According to r²SCAN, BaCaPBr in R3m has a wavenumber of the lowest-lying optical phonon at the Brillouin zone centre (negative if imaginary) of 67.19 1/cm, a mean κ_lat (T = 300 K) of 1.432 W/mK, a κL perpendicular to c at 300 K of 1.669 W/mK, a lattice thermal conductivity in the c direction at 300 K of 0.959 W/mK and a Tr(κL)/3 at 300 K with zero isotopic mass variance of 1.439 W/mK.

According to PET-OMat-S (machine-learned potential), TiAu4 in I4/m has a wavenumber of the lowest-lying optical phonon at the Brillouin zone centre (negative if imaginary) of 66.04 1/cm.

According to optB88-vdW, Ca2TeI2 in R-3m has a wavenumber of the lowest-lying optical phonon at the Brillouin zone centre (negative if imaginary) of 48.18 1/cm.

At the r²SCAN level, Na3LuBrCl5 in P1 shows a wavenumber of the lowest-lying optical phonon at the Brillouin zone centre (negative if imaginary) of 60.96 1/cm, an average high-frequency dielectric constant of 2.609 and a long-wavelength index of refraction (isotropic average) of 1.615.